Computed values

hybrid DFT (HSE06) run on Ti3Pt4As4 [I-42m] finished: computed smallest valence-to-conduction band separation at the same k-point = 1.64 eV, computed band-gap energy (incl. SOC) = 1.27 eV, computed direct band gap with SOC = 1.52 eV
GW (G0W0@r²SCAN) run on inverse spinel magnesium gallate [Imma] finished: computed smallest valence-to-conduction band separation at the same k-point = 5.47 eV, Z factor at the valence band edge = 0.79, QP renormalization factor Z_CBM = 0.85, computed band-gap energy (incl. SOC) = 5.47 eV, computed direct band gap with SOC = 5.47 eV
hybrid DFT (HSE06) run on O6SbSnV [P4_2nm] finished: computed smallest valence-to-conduction band separation at the same k-point = 2.50 eV, computed band-gap energy (incl. SOC) = 2.50 eV
hybrid DFT (HSE06) run on Ce2Cs3Te6Tl [C2/m] finished: computed smallest valence-to-conduction band separation at the same k-point = 0.97 eV, computed band-gap energy (incl. SOC) = 0.80 eV, computed direct band gap with SOC = 0.80 eV
hybrid DFT (HSE06) run on F3GeLi [R-3] finished: computed smallest valence-to-conduction band separation at the same k-point = 5.53 eV, computed band-gap energy (incl. SOC) = 4.49 eV
hybrid DFT (HSE06) run on O6Ra2ReSm [Fm-3m] (remark: 4f levels left out) finished: computed smallest valence-to-conduction band separation at the same k-point = 1.04 eV
r²SCAN+rVV10 run on Ho2K3PmS6 [C2/m] (remark: 4f levels left out) finished: computed smallest valence-to-conduction band separation at the same k-point = 2.98 eV
DFT (r2SCAN) run on pyrochlore La2Ti2O7 [Fd-3m] finished: computed smallest valence-to-conduction band separation at the same k-point = 3.27 eV [lab value: La2Ti2O7 (P21): optical gap = 4.0 eV]
hybrid DFT (HSE06) run on Li2Nb4O11 [C2/c] finished: computed smallest valence-to-conduction band separation at the same k-point = 4.37 eV, computed band-gap energy (incl. SOC) = 4.11 eV
hybrid DFT (HSE06) run on Ba2DyO6Re [Fm-3m] (remark: 4f levels left out) finished: computed smallest valence-to-conduction band separation at the same k-point = 1.28 eV
hybrid DFT (HSE06) run on Ba6C13Ca6MgO39 [R3] finished: computed smallest valence-to-conduction band separation at the same k-point = 6.71 eV, computed band-gap energy (incl. SOC) = 6.67 eV
r²SCAN+rVV10 run on Pb(XeF2)3(PF6)2 [C2/m] finished: computed smallest valence-to-conduction band separation at the same k-point = 3.34 eV, computed band-gap energy (incl. SOC) = 3.22 eV
r²SCAN+rVV10 run on BF4NO2 [P2_1/c] finished: computed smallest valence-to-conduction band separation at the same k-point = 4.17 eV
hybrid DFT (HSE06) run on spinel MgTe4Y2 finished: computed smallest valence-to-conduction band separation at the same k-point = 1.30 eV, computed band-gap energy (incl. SOC) = 0.99 eV, computed direct band gap with SOC = 0.99 eV
hybrid DFT (HSE06) run on Bi2MgO6Zr [R3] finished: computed smallest valence-to-conduction band separation at the same k-point = 4.34 eV, computed band-gap energy (incl. SOC) = 3.81 eV, computed direct band gap with SOC = 3.87 eV
hybrid DFT (HSE06) run on Cu2MgSiTeSe3 [Cm] finished: computed smallest valence-to-conduction band separation at the same k-point = 1.78 eV, computed band-gap energy (incl. SOC) = 1.70 eV, computed direct band gap with SOC = 1.70 eV
hybrid DFT (HSE06) run on AsFrMn [P4/nmm] finished: computed smallest valence-to-conduction band separation at the same k-point = 1.23 eV, computed band-gap energy (incl. SOC) = 1.19 eV
hybrid DFT (HSE06) run on Cs3F6Nb [P-1] finished: computed smallest valence-to-conduction band separation at the same k-point = 2.38 eV
hybrid DFT (HSE06) run on Cl6K2RbTl3 [C2/m] finished: computed smallest valence-to-conduction band separation at the same k-point = 4.60 eV, computed band-gap energy (incl. SOC) = 4.42 eV, computed direct band gap with SOC = 4.42 eV
hybrid DFT (HSE06) run on Be2H8K3Na [P-3m1] finished: computed smallest valence-to-conduction band separation at the same k-point = 6.10 eV, computed band-gap energy (incl. SOC) = 5.61 eV
hybrid DFT (HSE06) run on Cs2PoI4 [I4/mmm] finished: computed smallest valence-to-conduction band separation at the same k-point = 2.37 eV, computed band-gap energy (incl. SOC) = 2.45 eV, computed direct band gap with SOC = 2.52 eV
hybrid DFT (HSE06) run on CuMn2GeS4 [I-42m] finished: computed smallest valence-to-conduction band separation at the same k-point = 1.01 eV
hybrid DFT (HSE06) run on CaAsP [Cc] finished: computed smallest valence-to-conduction band separation at the same k-point = 1.27 eV, computed band-gap energy (incl. SOC) = 1.01 eV
hybrid DFT (HSE06) run on magnesium indium selenide [R-3m] finished: computed smallest valence-to-conduction band separation at the same k-point = 1.29 eV, computed band-gap energy (incl. SOC) = 1.15 eV, computed direct band gap with SOC = 1.15 eV
r²SCAN+rVV10 run on Nd2(C3H2O6)3·6H2O [R32] (remark: 4f levels left out) finished: computed smallest valence-to-conduction band separation at the same k-point = 4.55 eV
hybrid DFT (HSE06) run on Br4GaK2Tl [P2/m] finished: computed smallest valence-to-conduction band separation at the same k-point = 3.90 eV, computed band-gap energy (incl. SOC) = 3.79 eV, computed direct band gap with SOC = 3.79 eV
hybrid DFT (HSE06) run on CoCsSe3Zr [P2_1/m] finished: computed smallest valence-to-conduction band separation at the same k-point = 1.15 eV
hybrid DFT (HSE06) run on Cs2I6LiV [C2/m] finished: computed smallest valence-to-conduction band separation at the same k-point = 1.85 eV, computed band-gap energy (incl. SOC) = 1.77 eV
hybrid DFT (HSE06) run on EuGd2Te4 [P2/m] finished: computed smallest valence-to-conduction band separation at the same k-point = 0.58 eV
hybrid DFT (HSE06) run on CoSe4V2 [C2/m] finished: computed smallest valence-to-conduction band separation at the same k-point = 1.27 eV
DFT (r2SCAN) run on AlIrRuZr [F-43m] finished: computed smallest valence-to-conduction band separation at the same k-point = 0.31 eV, computed band-gap energy (incl. SOC) = 0.17 eV
hybrid DFT (HSE06) run on Br6IrNaRb [P312] finished: computed smallest valence-to-conduction band separation at the same k-point = 1.15 eV